DFT results

a-InGaZnO (In:Ga:Zn = 5:1:3), In atom (bonded to 6 O at 2.08 to 2.40 Å), quenched, defect-free, sample ID 3 by LAK on r2SCAN geometries (remark: such values missed their lab check, which had only other elements; a learned potential made the glass) => QCC C_Q for In-115 -272 MHz
a-InGaZnO (In:Ga:Zn = 5:1:6), In atom (with a share of the trapped electrons; neighbours O at 2.03, 2.04, 2.21 and 2.26 Å; nearest metal Zn at 3.10 Å; 2.18 Å from the defect) at an O vacancy (charge 0; the missing O was bonded to 4 In; nearest metals In at 1.5 Å, In at 2.1 Å, In at 2.2 Å, In at 2.6 Å and Zn at 3.7 Å) by DFT (r2SCAN) (remark: such values missed their lab check, which had only other elements; a learned potential made the glass; the sign means little, as η is near 1) => QCC C_Q for In-115 -317 MHz, asymmetry parameter η of the electric field gradient tensor 0.99
amorphous indium gallium oxide with an atomic In:Ga ratio of 2:1, In atom (bonded to 5 O; 3.19 Å from the defect) at interstitial H (charge +1; as a hydroxyl; nearest metals Ga at 2.4 Å, In at 2.7 Å, Ga at 2.8 Å, Ga at 3.0 Å and In at 3.2 Å) by HSE06 on r2SCAN geometries (remark: such values missed their lab check, which had only other elements; a learned potential made the glass) => QCC C_Q for In-115 -220 MHz
a-InGaZnO (In:Ga:Zn = 2:2:1), In atom (bonded to 6 O; to 5 O without the defect; 2.94 Å from the defect) at interstitial H (charge -1; as a hydroxyl; nearest metals In at 2.6 Å, Ga at 2.7 Å, In at 2.8 Å, In at 2.9 Å and In at 2.9 Å) by DFT (r2SCAN) (remark: such values missed their lab check, which had only other elements; a learned potential made the glass; the structure isn't a minimum in HSE06; metals trap two of the electrons, and in HSE06 such forms are almost never as stable as charge +1; includes a lasting rearrangement of the glass; the sign means little, as η is near 1) => QCC C_Q for In-115 178 MHz, asymmetry parameter η of the electric field gradient tensor 0.97
amorphous In-Ga-Zn oxide (In:Ga:Zn = 3:1:2), In atom (bonded to 6 O; to 5 O without the defect; 3.66 Å from the defect) at interstitial H (charge +1; as a hydroxyl; nearest metals In at 2.6 Å, In at 2.6 Å, In at 2.7 Å, In at 3.1 Å and In at 3.3 Å) by DFT (r2SCAN) (remark: such values missed their lab check, which had only other elements; a learned potential made the glass) => QCC C_Q for In-115 321 MHz, asymmetry parameter η of the electric field gradient tensor 0.47
a-InGaZnO (In:Ga:Zn = 4:1:1), In atom (bonded to 5 O; 2.89 Å from the defect) at interstitial H (charge -1; as a hydroxyl; nearest metals In at 2.4 Å, In at 2.5 Å, In at 2.8 Å, In at 2.9 Å and In at 2.9 Å) by LAK on r2SCAN geometries (remark: such values missed their lab check, which had only other elements; a learned potential made the glass; it may ionize in a larger cell; metals trap two of the electrons, and in HSE06 such forms are almost never as stable as charge +1; includes a lasting rearrangement of the glass; the sign means little, as η is near 1) => QCC C_Q for In-115 -302 MHz
a-InGaZnO (In:Ga:Zn = 3:2:1), In atom (with a share of the trapped electrons; neighbours O at 2.16, 2.18, 2.21 and 2.37 Å; nearest metal In at 2.92 Å; 2.87 Å from the defect) at interstitial H (charge -1; as a hydroxyl; nearest metals Ga at 2.4 Å, In at 2.8 Å, In at 2.9 Å, In at 3.1 Å and Ga at 3.1 Å) by LAK on r2SCAN geometries (remark: such values missed their lab check, which had only other elements; a learned potential made the glass; metals trap two of the electrons, and in HSE06 such forms are almost never as stable as charge +1; includes a lasting rearrangement of the glass) => QCC C_Q for In-115 191 MHz, asymmetry parameter η of the electric field gradient tensor 0.87
a-InGaZnO (In:Ga:Zn = 2:1:1), In atom (bonded to 5 O at 2.11 to 2.19 Å), quenched, defect-free, sample ID 3 by DFT (r2SCAN) (remark: such values missed their lab check, which had only other elements; a learned potential made the glass) => QCC C_Q for In-115 261 MHz, asymmetry parameter η of the electric field gradient tensor 0.11
a-InGaZnO (In:Ga:Zn = 1:2:1), In atom (bonded to 5 O; 3.73 Å from the defect) at an O vacancy (charge 0; the missing O was bonded to 2 Ga and 1 Zn; nearest metals Ga at 1.5 Å, Ga at 1.6 Å, Zn at 2.1 Å, Zn at 3.4 Å and Ga at 3.5 Å) by DFT (r2SCAN) (remark: such values missed their lab check, which had only other elements; a learned potential made the glass) => QCC C_Q for In-115 233 MHz, asymmetry parameter η of the electric field gradient tensor 0.41
a-InGaZnO (In:Ga:Zn = 2:1:3), In atom (bonded to 7 O; 3.92 Å from the defect) at interstitial H (charge +1; as a hydroxyl; nearest metals Zn at 2.3 Å, In at 2.3 Å, Zn at 2.4 Å, Ga at 2.7 Å and Zn at 3.0 Å) by LAK on r2SCAN geometries (remark: such values missed their lab check, which had only other elements; a learned potential made the glass; the sign means little, as η is near 1) => QCC C_Q for In-115 169 MHz
amorphous indium gallium oxide with an atomic In:Ga ratio of 3:1, In atom (bonded to 5 O at 2.08 to 2.55 Å), quenched, defect-free, sample ID 1 by DFT (r2SCAN) (remark: such values missed their lab check, which had only other elements; a learned potential made the glass) => QCC C_Q for In-115 -286 MHz, asymmetry parameter η of the electric field gradient tensor 0.56
a-InGaZnO (In:Ga:Zn = 1:4:1), In atom (bonded to 5 O; 2.66 Å from the defect) at interstitial H (charge +1; as a hydroxyl; nearest metals Ga at 2.4 Å, Ga at 2.5 Å, Ga at 2.6 Å, Ga at 2.6 Å and In at 2.7 Å) by DFT (r2SCAN) (remark: such values missed their lab check, which had only other elements; a learned potential made the glass) => QCC C_Q for In-115 -227 MHz, asymmetry parameter η of the electric field gradient tensor 0.36
amorphous In-Ga-Zn oxide (In:Ga:Zn = 1:3:6), In atom (bonded to 5 O and 1 H; to 5 O without the defect; 2.44 Å from the defect) at interstitial H (charge -1; as H on metal; nearest metals Ga at 1.6 Å, In at 2.4 Å, Zn at 2.9 Å, Ga at 2.9 Å and Ga at 3.0 Å) by HSE06 on r2SCAN geometries (remark: such values missed their lab check, which had only other elements; a learned potential made the glass; usually not the lowest form at this charge) => QCC C_Q for In-115 320 MHz
amorphous indium zinc oxide with an atomic In:Zn ratio of 1:1, In atom (bonded to 5 O and 1 H; to 6 O without the defect; 2.14 Å from the defect) at an O vacancy holding one H (charge +1; as H on metal; the missing O was bonded to 3 In and 1 Zn; nearest metals Zn at 2.0 Å, In at 2.2 Å, In at 2.2 Å, In at 2.7 Å and Zn at 3.3 Å) by DFT (r2SCAN) (remark: such values missed their lab check, which had only other elements; a learned potential made the glass) => QCC C_Q for In-115 -97 MHz, asymmetry parameter η of the electric field gradient tensor 0.85
a-InGaZnO4 model prepared by cooling at 270 K/ps, In atom (bonded to 6 O; to 5 O without the defect; 2.74 Å from the defect) at interstitial H (charge +1; as a hydroxyl; nearest metals In at 2.7 Å, Zn at 2.8 Å, In at 2.8 Å, In at 3.1 Å and In at 3.1 Å) by DFT (r2SCAN) (remark: such values missed their lab check, which had only other elements; a learned potential made the glass; includes a lasting rearrangement of the glass) => QCC C_Q for In-115 247 MHz, asymmetry parameter η of the electric field gradient tensor 0.80
amorphous indium zinc oxide with an atomic In:Zn ratio of 1:5, In atom (bonded to 5 O; 1.80 Å from the defect) at an O vacancy (charge +2; the missing O was bonded to 2 In and 2 Zn; nearest metals In at 1.8 Å, Zn at 2.2 Å, Zn at 2.5 Å, In at 2.9 Å and Zn at 3.2 Å) by DFT (r2SCAN) (remark: such values missed their lab check, which had only other elements; a learned potential made the glass) => QCC C_Q for In-115 213 MHz, asymmetry parameter η of the electric field gradient tensor 0.80
amorphous indium zinc oxide with an atomic In:Zn ratio of 2:1, In atom (bonded to 7 O; to 6 O without the defect; 3.69 Å from the defect) at interstitial H (charge -1; as H on metal; nearest metals In at 1.9 Å, In at 1.9 Å, In at 3.0 Å, In at 3.1 Å and In at 3.4 Å) by HSE06 on r2SCAN geometries (remark: such values missed their lab check, which had only other elements; a learned potential made the glass; the structure isn't a minimum in HSE06; usually not the lowest form at this charge) => QCC C_Q for In-115 -210 MHz
a-InGaZnO (In:Ga:Zn = 1:1:2), In atom (bonded to 5 O; 3.91 Å from the defect) at interstitial H (charge -1; as H on metal; nearest metals Zn at 1.6 Å, Zn at 1.9 Å, Zn at 2.6 Å, Ga at 2.8 Å and Zn at 3.2 Å) by DFT (r2SCAN) (remark: such values missed their lab check, which had only other elements; a learned potential made the glass; usually not the lowest form at this charge) => QCC C_Q for In-115 -115 MHz, asymmetry parameter η of the electric field gradient tensor 0.29
amorphous In-Ga-Zn oxide (In:Ga:Zn = 2:1:2), In atom (bonded to 6 O; 3.57 Å from the defect) at interstitial H (charge -1; as H on metal; nearest metals Ga at 1.7 Å, Ga at 1.8 Å, In at 2.7 Å, Zn at 3.0 Å and Ga at 3.3 Å) by LAK on r2SCAN geometries (remark: such values missed their lab check, which had only other elements; a learned potential made the glass; usually not the lowest form at this charge) => QCC C_Q for In-115 171 MHz
a-InGaZnO (In:Ga:Zn = 4:2:3), In atom (bonded to 5 O; to 6 O without the defect; 2.60 Å from the defect) at an O vacancy (charge +2; the missing O was bonded to 4 In; nearest metals In at 2.3 Å, In at 2.3 Å, In at 2.6 Å, In at 2.6 Å and In at 3.3 Å) by LAK on r2SCAN geometries (remark: such values missed their lab check, which had only other elements; a learned potential made the glass) => QCC C_Q for In-115 -254 MHz
a-InGaZnO (In:Ga:Zn = 10:1:1), In atom (with a share of the trapped electrons; neighbours O at 2.15, 2.17, 2.24 and 2.28 Å; nearest metal In at 3.05 Å; 2.03 Å from the defect) at an O vacancy (charge 0; the missing O was bonded to 4 In; nearest metals In at 2.0 Å, In at 2.0 Å, In at 2.5 Å, In at 3.0 Å and Zn at 3.4 Å) by DFT (r2SCAN) (remark: such values missed their lab check, which had only other elements; a learned potential made the glass; it may ionize in a larger cell) => QCC C_Q for In-115 -148 MHz, asymmetry parameter η of the electric field gradient tensor 0.56
a-InGaZnO (In:Ga:Zn = 1:3:2), In atom (bonded to 5 O; 3.87 Å from the defect) at an O vacancy holding one H (charge +1; as H on metal; the missing O was bonded to 2 In, 1 Ga and 1 Zn; nearest metals Ga at 1.7 Å, In at 2.1 Å, In at 2.6 Å, Zn at 2.6 Å and Ga at 3.7 Å) by HSE06 on r2SCAN geometries (remark: such values missed their lab check, which had only other elements; a learned potential made the glass) => QCC C_Q for In-115 -253 MHz
amorphous In-Ga-Zn oxide (In:Ga:Zn = 3:1:1), In atom (bonded to 6 O; 3.43 Å from the defect) at an O vacancy (charge +2; the missing O was bonded to 1 In and 2 Ga; nearest metals Ga at 2.0 Å, In at 2.1 Å, Ga at 2.3 Å, Zn at 2.7 Å and In at 3.4 Å) by DFT (r2SCAN) (remark: such values missed their lab check, which had only other elements; a learned potential made the glass) => QCC C_Q for In-115 -208 MHz, asymmetry parameter η of the electric field gradient tensor 0.40
amorphous indium gallium oxide with an atomic In:Ga ratio of 1:1, In atom (neighbours O at 2.09, 2.15, 2.17 and 2.24 Å; H at 1.90 Å; nearest metal In at 3.21 Å; 1.9 Å from the defect) at an O vacancy holding one H (charge -1; as H on metal; the missing O was bonded to 4 In; nearest metals In at 2.1 Å, In at 2.3 Å, In at 2.3 Å, In at 2.6 Å and Ga at 3.1 Å) by DFT (r2SCAN) (remark: such values missed their lab check, which had only other elements; a learned potential made the glass; it may ionize in a larger cell; metals trap two of the electrons, and in HSE06 such forms are almost never as stable as charge +1) => QCC C_Q for In-115 339 MHz, asymmetry parameter η of the electric field gradient tensor 0.26